First-principles data

crystal & system & method & remark & out-of-plane electric field in the film (negative when opposite to the polarization) [MV/cm] \\
\hline
short-circuited TiN(111)/Hf$_{0.5}$Zr$_{0.5}$O$_2$(001)/TiN(111) capacitor with a polar Pca2_1 film and Ti-terminated electrodes & ordered-alloy film 8 cation planes thick, rock-salt TiN strained to match it, abrupt single-domain model, polarization from the cubic fluorite reference, 1/6 fewer O per outermost cation at the top interface, P pointing away from the top interface & r2SCAN+rVV10 & not checked against measurements; the film became distorted at an interface & -3.0 \\
(0001)-oriented wurtzite Al$_{0.67}$Sc$_{0.33}$N between short-circuited titanium-terminated TiN(111) electrodes & 8 cation planes thick, ordered alloy with zigzag chains of the rarer cation, rock-salt TiN strained to fit the film, single domain, with Mg in place of all the outermost cations at its top interface, polarized toward the top interface & RPBE on r2SCAN+rVV10 geometries & not checked against measurements; the electrode is strained by up to 5.6%; an interface reacted & 3.5 \\
ferroelectric Pca2_1 Hf$_{0.5}$Zr$_{0.5}$O$_2$(001) film sandwiched between Mo(110) electrodes under short-circuit conditions & thickness 8 cation layers, ordered alloy, in-plane biaxial strain -2%, bcc-Mo strained to the film's lattice, single domain, abrupt interfaces, cubic fluorite as the polarization reference & LDA on r2SCAN+rVV10 geometries & not checked against measurements & 1.4 \\